crystal, space group, case, method, remark, result
C5GeSi6, "C222, no. 21", "neutral Si-on-Ge antisite (SiGe), 48-atom supercell, elemental reference states", hybrid DFT (HSE06), doubtful: the cell isn't fully relaxed, ΔEf -0.35 eV
francium rubidium bromide (FrRb2Br3), "P-3m1, no. 164", "neutral Br vacancy (VBr) (next to 3 Fr and 3 Rb), 24-atom simulation cell", DFT (r2SCAN), -, total magnetization of the cell 1 Bohr magnetons; maximum local spin moment 0.029 Bohr magnetons
strontium scandium niobium oxide (Sr2ScNbO6), "P21/c, no. 14", -, SevenNet-0 (machine-learned potential), -, volume per atom 13.5 Å³/atom
intermetallic SrPdAg, "Imma, no. 74", -, HSE12, -, computed VBM–CBM gap 0.00 eV
BaCa2Ti2H14, I4/mmm, "neutral H vacancy (2-fold site), 38-atom cell", DFT (PBEsol), -, computed E_LUMO − E_HOMO 0.098 eV
intermetallic Mg2YGa4, "C2/c, no. 15", "(001)-oriented surface, 8.7 Å thick", hybrid DFT (HSE06), -, computed VBM–CBM gap 0.00 eV
yttrium hafnium nitride (Y2Hf2N3), "C2/m, no. 12", -, SevenNet-0 (machine-learned potential), -, heat of formation -1.52 eV per atom
intermetallic Pd5Ag, "Cmmm, no. 65", -, DFT (PBEsol), -, D(E) averaged from about 0.2 eV below to about 0.2 eV above EF 1.475 states/eV per atom
YWC2, Pnma, "B substituting for C (next to 2 W), 1 in 16", PET-OMAD-S (machine-learned potential), -, ΔE_sub 0.44 eV
intermetallic Ir3Ni7, "C2/m, no. 12", -, DFT (PBEsol), -, lowest optical phonon frequency at Γ (imaginary shown as negative) 94.81 cm-1
rubidium chromium chloride (Rb2CrCl4), "I4/mmm, no. 139", "(100)-oriented surface, 9.9 Å thick", vdW-DF-cx, -, D(E) averaged from about 0.2 eV below to about 0.2 eV above EF 0.162 states/eV per atom; spin polarization near EF 100 %; maximum local spin moment 3.802 Bohr magnetons
intermetallic Mg5Zn, "P-6m2, no. 187", -, r2SCAN+D3(BJ), doubtful: it includes the strain energy of another functional's geometry, heat of formation 0.01 eV per atom
Bi3S4Sb3Te5, "P1, no. 1", "isolated sheet, 1 layer thick", r2SCAN+D3(BJ), -, heat of formation -0.19 eV per atom
GeSi3VW, "P4mm, no. 99", -, r2SCAN+SOC, doubtful: it includes the strain energy of another functional's geometry, heat of formation -0.23 eV per atom
intermetallic YAgAl2, "C2/m, no. 12", "neutral Y vacancy (VY) (16-fold site), 36-atom simulation cell", r2SCAN+rVV10, -, D(E) averaged from about 0.4 eV below to about 0.4 eV above EF 0.455 states/eV per atom
intermetallic Au2Cu13, "P-1, no. 2", "substitutional Ag impurity at the Au site (AgAu), 1-in-4 replacement", DFT (PBEsol), -, D(E) averaged from about 0.4 eV below to about 0.4 eV above EF 0.297 states/eV per atom
intermetallic Y3Au4Ga2, "C2/m, no. 12", "(001)-oriented surface, 7.7 Å thick", DFT (r2SCAN), -, nearest-neighbor distance averaged over all atoms 2.682 Å; film thickness measured between the outermost atomic centers 5.711 Å; shortest interatomic contact 2.522 Å
intermetallic Zr2Ta3Ir, "P63/mmc, no. 194", "neutral Ta vacancy (VTa), 36-atom simulation cell", hybrid DFT (HSE06), -, D(E) averaged from about 0.4 eV below to about 0.4 eV above EF 0.559 states/eV per atom
rubidium potassium sodium antimonide (RbKNaSb), "P-3m1, no. 164", "substitutional As impurity at the Sb site (AsSb), 1-in-8 replacement", hybrid DFT (HSE06), -, a 5.639 Å; c-axis lattice parameter 11.35 Å; average bond length at the dopant site (11 nearest neighbors) 3.566 Å; relative change in mean atomic volume -1.613 %
ordered Ta1.5Nb0.5Mn, -, "(110)-cut slab, approx. thickness: 9 Å, orientation: {110} (parent cubic basis), substitution: Ti for outermost Mn", DFT (r2SCAN), -, vacuum work function 4.89 eV
Pt3SeTe5, "P31m, no. 157", "(10-10)-oriented surface, 18.1 Å thick", PET-OMAD-S (machine-learned potential), -, surface energy 0.96 J/m²
TaNbO5, Cm, -, hybrid DFT (HSE06), -, volume per atom 17.8 Å³/atom
MgS2Se4Zn5, "Cm, no. 8", "neutral Zn vacancy (VZn) (site 1 of 5), 24-atom supercell, elemental reference states", OFR2, doubtful: it includes the strain energy of another functional's geometry, ΔEf 3.63 eV
MnS3Se3Ti2, "Cm, no. 8", -, DFT (PBEsol), -, D(E) averaged from about 0.4 eV below to about 0.4 eV above EF 0.355 states/eV per atom; spin polarization near EF -11.84 %; maximum local spin moment 2.762 Bohr magnetons
full-Heusler Fe2SiTi, -, "(110)-oriented surface, 8.0 Å thick", DFT (PBEsol), -, vacuum work function 4.51 eV
potassium copper sulfide (KCuS), "Pnma, no. 62", -, PET-OMat-S (machine-learned potential), -, bulk modulus K 17 GPa
vanadium carbide (V3C2), "P4/mbm, no. 127", -, PET-MAD-S 1.6 (machine-learned potential), -, arithmetic mean of the Voigt and Reuss shear moduli 183.9 GPa; Young's modulus (Voigt–Reuss–Hill average) 441.6 GPa; C11 515.6 GPa; C12 104.5 GPa; C13 106.3 GPa; C33 549.0 GPa
Zr3Zn4In2, C2/m, "(001) surface, 14.7 Å film", hybrid DFT (HSE06), doubtful: it includes the strain energy of another functional's geometry, surface energy 1.38 J/m²
lanthanum ruthenium selenide (La5RuSe4), "I4/m, no. 87", "(110)-oriented surface, 13.4 Å thick", DFT (PBEsol), -, computed VBM–CBM gap 0.00 eV
MoSTe, -, isolated sheet, DFT (r2SCAN), -, ionization potential 5.34 eV
gadolinium chromium silicide (GdCr2Si2), "I4/mmm, no. 139", -, PET-OMat-S (machine-learned potential), -, heat of formation -0.46 eV per atom
potassium tantalum niobium oxide (K2TaNbO6), "Cm, no. 8", "substitutional Hf impurity at the Ta site (HfTa), 1-in-4 replacement", optPBE-vdW, doubtful, total magnetization of the cell 0.329 Bohr magnetons; maximum local spin moment 0.021 Bohr magnetons